| crystal | space group | case | method | surface energy [J m-2] |
|---|---|---|---|---|
| Ta3WMo2(010) | #38 | 6.4-Å-thick slab | DFT-PBEsol | 3.68 |
| HfZrNbN3 | I4mm | (110) surface, 6.7 Å film | DFT-PBEsol | 1.66 |